Computed values

PBE0-D3(BJ) on r2SCAN+rVV10 geometries predicts that the reaction Si-CH3 + NH3 → Si-NH2 + CH4 of one molecule with one Si-CH3 bond in carbon-doped oxide (SiCOH) with two CH3 for every three Si (amorphous Si<sub>27</sub>C<sub>18</sub>O<sub>45</sub>H<sub>54</sub> model) (for one 1.83 Å Si–C bond selected for low transition-state energy, attacked Si coordinated by 3 O and 1 C, leaving C by 3 H and 1 Si, at 110°, 110° and 112° to the breaking bond) (remark: the same calculation in r2SCAN+rVV10 missed its lab check on reaction energies; the glass is a bond-switching model) has a reaction energy (from the free gas and the empty glass, with the by-product removed to the gas, negative if favourable) of -0.67 eV.
r2SCAN+rVV10//rev-vdW-DF2 predicts that the elementary step SiH<sub>2</sub>I* → SiH<sub>2</sub>* + I* at the Ni/Si-terminated (111) surface of NiSi (remark: not checked against measurements) has a reaction energy (each species adsorbed separately) of -0.65 eV.
optB88-vdW//rev-vdW-DF2 predicts that the conversion of adsorbed CHCCHCCHCHO and adsorbed oxygen into adsorbed CHCCHCCHCO and adsorbed OH on Ru(0001) (remark: not checked against measurements) has a reaction energy (each species adsorbed separately) of 0.26 eV.
rev-vdW-DF2//r2SCAN+rVV10 gives the reaction [C2H2N3]* + Ru(EtCp)2 → EtCp* + [C2H2N3]Ru(EtCp) (Ru(EtCp)2 = bis(ethylcyclopentadienyl)ruthenium) at a full inhibitor layer of 1,2,4-triazole (bound by triazole + OH* → C2H2N3* + H2O; 3.4 per nm²), less one molecule per cell, on amorphous SiO<sub>2</sub> with 4.1 OH/nm² (1.45 nm² supercell) (remark: not checked against measurements; one patch of a glass that a learned potential made; the slab has a lower form) a reaction energy (from the separated reactants to the separated products) of 2.46 eV.
r2SCAN+rVV10//rev-vdW-DF2 predicts that the loss of one I atom from adsorbed Al(CH<sub>3</sub>)I to the Mo(110) surface, leaving Al(CH<sub>3</sub>)* and I* (remark: this method puts whole depositions too far uphill; an adsorbate has partly split; a pose with a barely broken bond is lower) has a reaction energy (each species adsorbed separately) of -0.31 eV.
HSE06-D3(BJ)//r2SCAN+rVV10 predicts that the reaction O-H* + BuCHCH2 → O-(BuCHCH2·H)* (BuCHCH2 = 1-hexene) on amorphous HfO<sub>2</sub> with 6.7 OH/nm² (1.19 nm² supercell) (remark: not checked against measurements; includes a surface proton's move; one patch of a glass that a learned potential made) has a reaction energy (from the separated reactants to the adsorbed products, with the surface annealed) of -0.80 eV.
rev-vdW-DF2 predicts that the reaction AlH2(CH3CH(CH3)O)* → AlH2* + CH3CH(CH3)O* on Al-terminated γ-TiAl(110) (remark: this method puts whole depositions too far uphill) has a reaction energy (each species adsorbed separately) of 0.31 eV.
optB88-vdW//r2SCAN+rVV10 predicts that the reaction O-H* + MoO2Cl2 → O-MoO2Cl* + HCl at a full inhibitor layer of pivalic acid (bound by tBuCOOH + OH* → C5H9O2* + H2O; 3.6 per nm²) on amorphous Al<sub>2</sub>O<sub>3</sub> with 7.2 OH/nm² (1.11 nm² supercell) (remark: not checked against measurements; one patch of a glass that a learned potential made; other bonds change too; the slab has a lower form) has a reaction energy (from the separated reactants to the separated products) of 2.17 eV.